{"compound": "gaseous Al(CH3O)Cl2", "system": "partial pressure 10 Pa in 100 Pa of N2", "method": "unimolecular rate theory on r2SCAN-D4//PBE0-D3(BJ)", "remark": "the same calculation in ωB97M-V missed its lab check on main-group rates", "log10 of the total one-step unimolecular decomposition rate in s⁻¹ (100 °C)": -13.6, "log10 of the total one-step unimolecular decomposition rate in s⁻¹ (200 °C)": -7.4, "log10 of the total one-step unimolecular decomposition rate in s⁻¹ (300 °C)": -3.7, "log10 of the total one-step unimolecular decomposition rate in s⁻¹ (400 °C)": -1.2, "temperature at which the total one-step unimolecular decomposition rate reaches 0.01 s⁻¹ [°C]": 365}
{"compound": "InP (indium phosphide)", "space_group": "F-43m, no. 216", "system": "relaxed [100] tensile loading at a fixed hydrostatic pressure of 4 GPa, with the pressurized crystal as the stress and strain reference", "method": "r2SCAN meta-GGA", "transverse strain (along [010], at 1% tensile strain) [%]": -0.4, "transverse strain (along [010], at 2.5% tensile strain) [%]": -0.9, "transverse strain (along [010], at 5% tensile strain) [%]": -1.8, "transverse strain (along [010], at 7.5% tensile strain) [%]": -2.7, "transverse strain (along [010], at 10% tensile strain) [%]": -3.4, "transverse strain (along [010], at 12.5% tensile strain) [%]": -4.2}